At the r2SCAN level, the (110) surface of MnRuCoSi (F-43m) (6.1 Å film) (remark: doubtful) shows a work function of 4.54 eV.
According to r2SCAN, the (110) surface of TaNb2Mo3 (P4/mmm) (9.0 Å film) has a work function of 4.50 eV.
At the PBEsol level, the (110) surface of VPdAu (I4mm) (13.6 Å film) (remark: doubtful) shows a work function of 4.73 eV.
According to HISS+SOC, a (110) surface slab of LaYInGa (t ≈ 8 Å, outermost In atoms replaced with Sn) has a work function of 3.74 eV.
According to OFR2, the (100) surface of ScZn2Ga2 (I4/mmm) (7.8 Å film) has a work function of 4.25 eV.
According to HSE06, Cd on the Sc site in a sheet of Sc₂Se₃ (1 of 14 replaced) (remark: doubtful) has a work function of 7.06 eV.
At the LDA level, a two-dimensional crystal of AgGeSeS₂ (C2/m) (2 ML) shows a work function of 5.35 eV.
According to r2SCAN, the (010) surface of CoRhAs2 (P21/m) (3.5 Å film) has a work function of 5.07 eV.
At the HSE12s level, Fe₃B(010) (Pnma) (slab thickness = 9.8 Å) (remark: doubtful) shows a work function of 3.69 eV.
At the PBEsol level, Sc₂CoAl₃(101̄0) (P6₃/mmc) (slab thickness = 13.6 Å) shows a work function of 3.58 eV.
According to HISS, AuIn₈(100) (I4/mmm) (slab thickness = 9.8 Å) (remark: doubtful) has a work function of 3.94 eV.
At the r2SCAN level, Sr₂MgZn(110) (Fm3̄m) (slab thickness = 5.6 Å) shows a work function of 2.77 eV.
At the PBEsol level, Au₂Cu₈Ge(110) (C2/m) (slab thickness = 9.6 Å) shows a work function of 4.70 eV.
According to r2SCAN, Ca₂Cu₃Zn(101̄0) (P6₃/mmc) (slab thickness = 4.6 Å) has a work function of 2.57 eV.
At the HSE06 level, Cu3Au-type CrPt₃(111) (slab thickness = 6.7 Å) (remark: doubtful) shows a work function of 5.28 eV.
According to HSE06, HfNi₃Ge₂(101̄0) (P6₃/mmc) (slab thickness = 3.5 Å) has a work function of 4.50 eV.